With HSE06 hybrid DFT, we obtain for interstitial As in Al7BN8 [Cm] (an ordered alloy) (remark: a lower state may be missing; the host's gap may be too narrow; this method missed its lab check) a (3+/+) transition level above the valence band of 2.01 eV, a (3+/+) transition level below the conduction band of 3.03 eV, a (+/-) transition level above the valence band of 3.29 eV, a (+/-) transition level below the conduction band of 1.76 eV, a (-/3-) transition level above the valence band of 4.09 eV and a (-/3-) transition level below the conduction band of 0.96 eV. Calculations on Pb on Si's site in ZrSiO4 [I41/amd] with HSE06 hybrid DFT (remark: spin-orbit coupling matters here, and is left out; the host's gap may be too narrow) yield a (0/2-) transition level above the valence band of 4.13 eV and a (0/2-) transition level below the conduction band of 2.33 eV. Calculations on an Al_Si-Be_Si pair in 4H-carborundum (minimum-energy configuration at every charge state) with HSE06 hybrid DFT (remark: the spin is unsure; its two charges lie on unlike sites or axes; not checked against measurements) yield a (0/-) acceptor level above the valence band of 0.31 eV, a linear pressure coefficient of ε(0/-1) − E_VBM of 1 meV/GPa and a pressure coefficient of the energy separation from the (0/-1) level up to the CBM of 1 meV/GPa. Calculations on F on O's site next to Zr on La's site in hexagonal La2O3 [P-3m1] (in its lowest form at each charge) with r2SCAN meta-GGA (remark: not checked against measurements) yield a (+/0) donor level above the valence band of 3.91 eV, a linear pressure coefficient of ε(+1/0) − E_VBM of 5 meV/GPa and a pressure coefficient of the energy separation from the (+1/0) level up to the CBM of -3 meV/GPa. Calculations on an Er_Mg center in normal spinel magnesium aluminum oxide with HSE06 + a hydrogenic model with r2SCAN's band mass (remark: the host's gap may be too narrow; this method missed its lab check; 4f levels left out) yield a (+/0) donor level above the valence band of 7.10 eV and a (+/0) donor level below the conduction band of 0.08 eV. With r2SCAN with HSE06 band edges, we obtain for a Sc_Cu center in cuprite dicopper oxide (remark: spin-orbit coupling matters here, and is left out; less sure for a partly filled d or f shell; may be too deep; only probably shallow) a (+/0) donor level above the valence band of 1.82 eV and a (+/0) donor level below the conduction band of 0.21 eV. With DD-RSH-CAM, we obtain for a W_i center in GaAlSb2 [P-4m2] (chemically ordered alloy) (remark: a lower state may be missing; spin-orbit coupling matters here, and is left out; less sure for a partly filled d or f shell; this method missed its lab check) a (+/0) donor level above the valence band of 0.52 eV and a (+/0) donor level below the conduction band of 0.64 eV. Calculations on a Fe_i center in YAG (yttrium aluminum garnet) with HSE06 hybrid DFT (remark: a lower state may be missing; less sure for a partly filled d or f shell; the host's gap may be too narrow; this method missed its lab check) yield a (3+/2+) triple donor level above the valence band of 1.92 eV, a (3+/2+) triple donor level below the conduction band of 4.36 eV, a (2+/+) double donor level above the valence band of 4.48 eV, a (2+/+) double donor level below the conduction band of 1.81 eV, a (+/0) donor level above the valence band of 5.77 eV and a (+/0) donor level below the conduction band of 0.52 eV. With r2SCAN+rVV10 with HSE06 band edges + a hydrogenic model with r2SCAN's band mass, we obtain for a Cu_i center in MgZnSe2 [P-4m2] (chemically ordered alloy) (remark: a lower state may be missing; less sure for a partly filled d or f shell; the host's gap may be too narrow) a (+/0) donor level above the valence band of 2.90 eV and a (+/0) donor level below the conduction band of 0.04 eV. With r2SCAN+rVV10 on r2SCAN geometries, we obtain for an extra Ag atom in amorphous HfO2 (mean over cells' lowest sites) (remark: not checked against measurements; a learned potential made the glass; an electronic state is unsure) a (+/-) transition level above the valence band of 3.18 eV. With HISS, we obtain for S on C's site next to a vacancy of C in C [Fd-3m] (net spin 0 μB at charge 0 and 1 μB at charge -1) (remark: this method missed its lab check) a (0/-) acceptor level above the valence band of 4.16 eV and a (0/-) acceptor level below the conduction band of 1.86 eV. With HSE06 hybrid DFT, we obtain for a Ti_Hf-N_i pair in monoclinic hafnium dioxide (total magnetic moment 0 μB for q = +1 and 1 μB for q = 0, metastable configuration at q = 0) (remark: one charge is never the lowest (negative U)) a (+/0) donor level above the valence band of 3.58 eV and a (+/0) donor level below the conduction band of 2.14 eV. Calculations on a Zr_Mg center in MgZn3Se4 [P-43m] (chemically ordered alloy) with G0W0 from r2SCAN + r2SCAN relaxation energies (remark: less sure for a partly filled d or f shell; the host's gap may be too narrow; not converged with the cell's size; not checked against measurements) yield a (2+/+) double donor level above the valence band of 1.90 eV. Calculations on a Pb_Ga center in GaAl7N8 [Cm] (chemically ordered alloy) with HSE06 hybrid DFT (remark: spin-orbit coupling matters here, and is left out; a charge may not be stable; the host's gap may be too narrow; this method missed its lab check) yield a (+/0) donor level above the valence band of 3.48 eV, a (+/0) donor level below the conduction band of 1.75 eV, a (0/-) acceptor level above the valence band of 3.65 eV and a (0/-) acceptor level below the conduction band of 1.58 eV. Calculations on an Al_Y-Hf_Y pair in cubic yttrium(III) oxide (minimum-energy configuration at every charge state) with DD-r2SCAN (remark: not checked against measurements) yield a (0/-) acceptor level above the valence band of 6.36 eV, a linear pressure coefficient of ε(0/-1) − E_VBM of 80 meV/GPa and a pressure coefficient of the energy separation from the (0/-1) level up to the CBM of -51 meV/GPa. With r2SCAN+rVV10, we obtain for (CO)_Se defect in isolated 1L 1T-PtSe2 (remark: such values missed their lab check) a (+/0) donor level above the valence band of 0.05 eV, a (+/0) donor level below the conduction band of 1.52 eV, a vacuum-aligned ε(+1/0) of -5.90 eV, a (0/-) acceptor level above the valence band of 1.17 eV, a (0/-) acceptor level below the conduction band of 0.40 eV and a vacuum-aligned ε(0/-1) of -4.78 eV. With G0W0 from r2SCAN + r2SCAN relaxation energies, we obtain for a Ru_Zn center in Zn4SeS3 [P-43m] (chemically ordered alloy) (remark: less sure for a partly filled d or f shell; the host's gap may be too narrow; not converged with the cell's size; not checked against measurements) a (2+/+) double donor level above the valence band of 0.86 eV. With r2SCAN meta-GGA, we obtain for a Fe_Zr center in monoclinic zirconium oxide (spin-polarized, total moment 4 μB at charge state 0 and 5 μB at charge state -1) (remark: the spin is unsure; this method missed its lab check) a (0/-) acceptor level above the valence band of 0.69 eV and a (0/-) acceptor level below the conduction band of 3.47 eV. Calculations on a P_Al center in Al2SbAs [P-4m2] (chemically ordered alloy) with G0W0 from r2SCAN + r2SCAN+rVV10 relaxation energies (remark: spin-orbit coupling matters here, and is left out; not converged with the cell's size; not checked against measurements) yield a (2+/+) double donor level above the valence band of 0.43 eV and a (+/0) donor level above the valence band of 0.82 eV. Calculations on a Pd_Bi center in rhombohedral bismuth(III) telluride with DD-RSH-CAM (remark: spin-orbit coupling matters here, and is left out; less sure for a partly filled d or f shell; a charge may not be stable; this method missed its lab check) yield a (+/0) donor level above the valence band of 0.09 eV, a (+/0) donor level below the conduction band of 0.60 eV, a (0/-) acceptor level above the valence band of 0.23 eV, a (0/-) acceptor level below the conduction band of 0.46 eV, a (-/2-) double acceptor level above the valence band of 0.54 eV and a (-/2-) double acceptor level below the conduction band of 0.15 eV. Calculations on a V_In-H_i pair in InGaZnO4 (indium gallium zinc oxide) [P2/m] (cation-ordered model, 6-fold O-coordinated In site, mean neighbour distance 2.19 Å, spin moment 1 μB at charge -1 and 0 μB at charge -2) with r2SCAN meta-GGA (remark: this method missed its lab check) yield a (-/2-) double acceptor level above the valence band of 0.46 eV and a (-/2-) double acceptor level below the conduction band of 1.33 eV. With HSE06 hybrid DFT, we obtain for Pd on Pb's site in galena (PbS) [Fm-3m] (remark: spin-orbit coupling matters here, and is left out; less sure for a partly filled d or f shell; this method missed its lab check) a (0/2-) transition level above the valence band of 0.27 eV and a (0/2-) transition level below the conduction band of 0.54 eV. With DD-r2SCAN, we obtain for Cd on Ga's site next to Mg on Ga's site in wurtzite GaN [P63mc] (net spin 2 μB at charge 0 and 1 μB at charge -1) a (0/-) acceptor level above the valence band of 0.59 eV and a (0/-) acceptor level below the conduction band of 3.10 eV. With DD-RSH-CAM, we obtain for an Au_Zn center in zinc-blende ZnS (remark: spin-orbit coupling matters here, and is left out; less sure for a partly filled d or f shell; this method missed its lab check) a (+/0) donor level above the valence band of 0.62 eV, a (+/0) donor level below the conduction band of 3.47 eV, a (0/-) acceptor level above the valence band of 1.40 eV and a (0/-) acceptor level below the conduction band of 2.69 eV. In the lab, ZnS (phase not stated) shows a defect level above the valence band of 1.22 eV (for Au, singly charged activator (acceptor), optical) and a defect level above the valence band of 1200 meV (for Au, acceptor).